Calculated properties

| Crystal | System | Functional | Remark | Result |
|---|---|---|---|---|
| otherwise hydrogen-terminated Si(110) surface | band of the antisymmetric stretch of H bonded to two Si (one mode per cell) at the reacting site after the step SiH2CH3* → SiH* + CH4(g) (at two bonded surface atoms (Si-SiH2CH3 and Si-H)), 1.3 nm² cell | PBEsol | not checked against measurements; the product may have lower forms; rough, from few k-points | infrared intensity (per cell, summed over both in-plane directions) 2200 km/mol |
| a-SiO2 (4.1 OH/nm²) | band of the bend of SiH bonded to two Cl and O (the lower in wavenumber of 2 such; one mode per cell) at the reacting site after the step O-H* + SiHCl3 → O-SiHCl2* + HCl, 1.5 nm² cell | rev-vdW-DF2 | not checked against measurements; one small patch, and a learned potential made the glass; the product may have lower forms | infrared intensity (per cell, field normal to the surface) 27 km/mol |